Computed values

Crystal	System	Theory	Result
antipolar o-ZrO₂ (Pbca) with 3.12% of cation sites occupied by Sc and 3.12% by V	stress-free, Zr₃₀ScVO₆₄ SQS supercell, one configuration	r2SCAN+rVV10	effective coordination number around Sc 6.8; average bond distance of Sc to its bonded neighbors 2.170 Å; effective coordination number around Zr 6.8; average bond distance of Zr to its bonded neighbors 2.147 Å; effective coordination number around V 4.9; average bond distance of V to its bonded neighbors 1.898 Å
antipolar o-ZrO₂ (Pbca) with 12.5% of cation sites occupied by Sc and 6.25% by Mo	stress-free, Zr₂₆Sc₄Mo₂O₆₄ SQS supercell, one configuration	r2SCAN+rVV10	effective coordination number around Sc 6.7; average bond distance of Sc to its bonded neighbors 2.164 Å; effective coordination number around Zr 6.7; average bond distance of Zr to its bonded neighbors 2.143 Å; effective coordination number around Mo 5.9; average bond distance of Mo to its bonded neighbors 1.948 Å